{"compound": "tetragonal Li3CuO3", "space_group": "P42/mnm", "method": "GGA-PBE", "V/N [A^3/atom]": 9.9}